First-principles data

tetragonal Zr2AgAl2 (space group No. 127) by SevenNet-l3i5 (machine-learned potential) (remark: doubtful: it relaxed to a cell whose proportions differ from the given one's by over 8%) → lowest optical phonon at the zone centre (negative if imaginary) 55.96 cm⁻¹
CoPt2Cu (space group P4/mmm), (110) surface, 3.8 Å film by PBEsol → surface energy 2.39 J/m²
γ-manganese(IV) oxide (space group No. 12) by HSE06 (remark: not the ground state) → lattice constant a 13.50 Å, lattice constant b 2.851 Å, lattice constant c 4.497 Å, density 5.009 g/cm³, mean distance to the nearest neighbour 1.873 Å, β of the conventional cell 92.86 ° [expt.: MnO2 (pyrolusite, rutile type, P42/mnm): density = 5.234 g/cm³ (298 K, X-ray density)]
tetragonal ordered HgS0.5Se0.5(110) (space group No. 122), 8.5 Å film by TASK → electron affinity 4.30 eV
monoclinic AgAuCuSn (space group No. 11) by PET-OMAD-S (machine-learned potential) → bulk modulus 100 GPa
YSc5Ga6O18 (space group P3) by SCAN (remark: doubtful: it includes the strain energy of another functional's geometry) → energy of formation -3.03 eV per atom
tetragonal Ni9CuSi2 (space group No. 123) by r²SCAN → density of states within about 0.4 eV of the Fermi level 0.774 states/eV per atom, spin polarisation near the Fermi level -46.20 %, largest spin moment on one atom 0.602 μB
CoNiGe (space group Pmc21), (100) surface, 9.4 Å film by r2SCAN+rVV10 → net moment 0.51 μB per atom
orthorhombic LaTe2S (space group No. 63) by PET-MAD-S 1.6 (machine-learned potential) (remark: doubtful: it includes the strain energy of another functional's geometry) → energy of formation -1.49 eV per atom
rhombohedral LiLuC2O6 (space group No. 148), Cd_{Lu} defect, 1 in 4 by PBEsol → net spin moment of the cell 1 μB, largest spin moment on one atom 0.054 μB
monoclinic Pt5NiGeSi2 (space group No. 5) by LDA → density of states within about 0.4 eV of the Fermi level 0.334 states/eV per atom
tetragonal Hf3Si2 (space group No. 127), Mg_{Hf} defect (4-fold site), 1 in 24 by PBEsol → substitution energy 1.19 eV
TiRu2Ge (space group Fm-3m), (110) surface, 8.5 Å film by HSE06 (remark: doubtful: it includes the strain energy of another functional's geometry) → surface energy 2.69 J/m²
trigonal Mg3Pd4Al2 (space group No. 164), neutral Mg_{Al} defect, 36-atom cell by AM05 → density of states within about 0.4 eV of the Fermi level 0.377 states/eV per atom
SrAuBi (space group P-6m2), (11-20) surface, 14.3 Å film by HLE17 → density of states within about 0.2 eV of the Fermi level 0.158 states/eV per atom
orthorhombic WRh3(001) (space group No. 59), 14.2 Å film by rev-vdW-DF2 (remark: doubtful: it includes the strain energy of another functional's geometry) → surface energy 2.83 J/m²
tetragonal Al4SbTe3 (space group No. 139) by WC → density of states within about 0.4 eV of the Fermi level 0.329 states/eV per atom
trigonal BaPtBiO6 (space group No. 149), neutral O_{i} defect, 27-atom cell, from the pure elements by r²SCAN → defect formation energy 0.63 eV
orthorhombic La3FeC3(001) (space group No. 63), 5.4 Å film by HSE06 (remark: doubtful: it includes the strain energy of another functional's geometry) → surface energy 0.86 J/m²
tetragonal LaAg2Sn2 (space group No. 139), neutral Vac_{Sn} defect, 25-atom cell, from the pure elements by HSE06 (remark: doubtful: it includes the strain energy of another functional's geometry) → defect formation energy 1.32 eV
Ag2In (space group Cmcm), (001) surface, 12.0 Å film by LDA (remark: doubtful: it includes the strain energy of another functional's geometry) → surface energy 0.91 J/m²
Zr6AuSn (space group Pm-3), neutral Sn-on-Au antisite, 32-atom cell, from the pure elements by r²SCAN → defect formation energy 0.01 eV
cubic calcium silicofluoride (space group No. 225), neutral Vac_{Si} defect, 32-atom cell by r²SCAN → mean outward shift of the defect site's first shell of neighbours -0.024 Å, largest shift of a host atom 0.024 Å
Cr4Fe (space group I4/m) by r²SCAN → lattice constant a 6.299 Å, lattice constant c 2.844 Å, density 7.766 g/cm³, mean distance to the nearest neighbour 2.431 Å, mean distance from Fe to its 14 nearest neighbours 2.615 Å